First-principles data

crystal, symmetry, case, theory, remark, result
rock-salt lead monoselenide, Fm-3m, C on the Se site, r2SCAN+rVV10, -, Bader charge of the C atom in charge state -2 -1.38 e
C_N in the a-HfO2/a-SiO2 stack between TiN(001) contacts with 1.7 excess O per nm², -, "in the electrode's outer plane at interface 1 (with the amorphous HfO2), at a site bonded to 5 Ti, 8.6×10¹³ per cm²", HSE06, one site in one model, "q_B(C), the net Bader charge -1.79 e"